Computed values

1. SrTiIrO6 (strontium titanium iridium oxide) [P312, No. 149]: r²SCAN density 5.68 g/cm³, energy above competing phases 39 meV/atom, cohesive energy 5.60 eV/atom